{"formula": "Cr3Si-type Zr3Pb", "xc": "DFT-PBE", "volume [Å3/atom]": 23.1}
{"formula": "Li3YBi2", "sg": "P-3m1, #164", "xc": "r2SCAN+rVV10", "volume [Å3/atom]": 22.4}
{"formula": "Lu3SeI7", "sg": "P3m1, #156", "xc": "rev-vdW-DF2", "volume [Å3/atom]": 37.7}
{"formula": "Na6Ni3O10", "sg": "C2/m", "xc": "DFT-r2SCAN", "volume [Å3/atom]": 10.8}